DFT results

- VAl12 (space group Im-3), Hg substituting for Al, 1 in 24: r2SCAN-L (remark: doubtful: it includes the strain energy of another functional's geometry) energy of substitution 1.06 eV
- BaSr2FeSn2O9 (space group P-3m1): LDA+U total magnetic moment per atom 0.27 μ_B/atom
- Al2CuNiIr2Zr2 (space group P-4m2): MN12-L average DOS within approximately ±0.4 eV of the Fermi level 0.613 states/eV per atom
- Cs5H4Br(0 1 0) surface (space group C2/m), 9.1 Å thick film: HSE06 extent of the slab's atomic coordinates along the surface normal 7.752 angstrom, minimum interatomic distance 2.940 angstrom
- Ti4C2SbP(11-20) surface (space group P-6m2), 7.9 Å thick film: PBEsol WF 4.08 eV
- AlNaPo2(1 0 1) surface (space group I4/mcm), 5.3 Å thick film: HSE06 electron affinity 2.74 eV
- RhSc4Mg3(1 1 0) surface (space group P4/mmm), 11.5 Å thick film: PBEsol WF 3.60 eV
- C15 Co2Nb: r2SCAN unit-cell edge length a 6.674 angstrom, volumetric mass density 9.417 g cm⁻³, average nearest-neighbour interatomic distance 2.496 angstrom, average distance d_avg from Nb to the 16 nearest atoms 2.798 angstrom [experiment: a = 6.76 Å (C15)]
- AlGaS3 (space group R32), P-on-S substitution (site 1 of 2), 1/24 substitution: revTPSS (remark: doubtful: it includes the strain energy of another functional's geometry) energy of substitution 2.23 eV
- Sn2Ni3Sc2 (space group R3m), neutral vacancy on the Ni sublattice (8-fold site), 28-atom supercell, referenced to the pure elements: GAM (remark: doubtful: it includes the strain energy of another functional's geometry) ΔEf 1.43 eV
- CrCa2N3(1 0 0) surface (space group P-1), 14.1 Å thick film: HSE06 electron affinity 1.26 eV
- InAl2NAs2 (space group Cm): PET-MAD-S 1.6 (machine-learned potential) lowest zone-centre optic mode frequency (negative when imaginary) 82.94 cm-1
- Ni3CoNb2 (space group P6_3/mmc): HSE06 total magnetic moment per atom 0.85 μ_B/atom
- Rb3CsC4O4 (space group Amm2): r2SCAN volume per atom 19.4 Å3/atom
- NiY2P(0 1 0) surface (space group Amm2), 11.6 Å thick film: r2SCAN average nearest-neighbour interatomic distance 2.602 angstrom, extent of the slab's atomic coordinates along the surface normal 9.863 angstrom, minimum interatomic distance 2.258 angstrom
- MgBaSi(0 1 0) surface (space group Pnma), 11.9 Å thick film: r2SCAN specific surface energy 0.80 J m-2
- Cu2SnS3, (010) film, about 11 Å thick (on the ordered crystal's own axes), with Te for the outermost S: r2SCAN theoretical electronic band gap 0.00 eV
- ordered PbS0.25Te0.75 (space group P-1): LDA (remark: doubtful) average electron effective mass 0.11 mₑ
- Au3FrSe2 (space group P-3m1), S-on-Se substitution, 1/12 substitution: r2SCAN energy of substitution -0.13 eV
- AuIr2Y3Mg3(10-10) surface (space group P-62m), 6.4 Å thick film: r2SCAN specific surface energy 1.31 J m-2
- Rh3Cu (space group R-3m): r2SCAN ΔHf 0.03 eV per atom
- CsTl2NbTe4 (space group I-42m), (100) surface, 12.3 Å film: r2SCAN electron affinity 3.98 eV
- AuPdCo2La4C2 (space group I4/mmm): TPSS (remark: doubtful: it includes the strain energy of another functional's geometry) ΔHf -0.41 eV per atom
- RuSc6Te2 (space group P31m), I-on-Te substitution, 1/6 substitution: r2SCAN average DOS within approximately ±0.4 eV of the Fermi level 0.872 states/eV per atom
- ordered InSe0.75S0.25 (space group Pm), freestanding sheet, thickness 1 layer: LDA (remark: doubtful) electron affinity 4.76 eV
- PtNaRbF6 (space group P312), neutral H at an interstitial site, 27 atoms per supercell: LDA (remark: doubtful) theoretical widest DOS gap near the Fermi level EF 1.194 eV
- Ga3Y(1 1 1) surface (space group Pm-3m), 14.6 Å thick film: r2SCAN average nearest-neighbour interatomic distance 2.917 angstrom, extent of the slab's atomic coordinates along the surface normal 12.51 angstrom, minimum interatomic distance 2.788 angstrom
- CdMg2Se3 (space group C2/m): r2SCAN (remark: doubtful: a label or description may not fit the structure that was computed) enthalpy of mixing ΔH_mix from the P3121 end members CdSe and MgSe 21.05 meV per atom
- ScTeSe (space group Cmcm): r2SCAN average DOS within approximately ±0.4 eV of the Fermi level 0.232 states/eV per atom
- Ga3Al4P6As (space group Cm), neutral P-on-Ga antisite (site 2 of 3), 28-atom cell: TASK theoretical widest DOS gap near the Fermi level EF 1.254 eV, theoretical ε(lowest unoccupied) − ε(highest occupied) 0.288 eV
- BiUTe(1 0 1) surface (space group P4/nmm), 7.8 Å thick film: PBEsol specific surface energy 0.76 J m-2
- Ni2Pt7Co2Fe3 (space group P4/mmm): r2SCAN B0 224 GPa